DFT results

Al6Re (space group #63), off-center Cl on the Al site, the 8g Al site
functional: DFT (PBEsol)
remark: not checked against measurements; a lower pair with a displaced host atom isn't counted
relative formation energy of Cl (most stable site = 0) under extreme Al-rich conditions, at which a native defect forms at no energy cost: 1.64 eV
relative formation energy of Cl (most stable site = 0) under extreme Re-rich conditions, at which a native defect forms at no energy cost: 0.51 eV
E_f − E_f,min for Cl sites at mid-range chemical potentials: 0.72 eV

Al3Li (space group #221), Cl interstitial
functional: r2SCAN meta-GGA
remark: not checked against measurements; a lower pair with a displaced host atom isn't counted
relative formation energy of Cl (most stable site = 0) under extreme Al-rich conditions, at which a native defect forms at no energy cost: 0.85 eV
relative formation energy of Cl (most stable site = 0) under extreme Li-rich conditions, at which a native defect forms at no energy cost: 0.98 eV
E_f − E_f,min for Cl sites at mid-range chemical potentials: 0.92 eV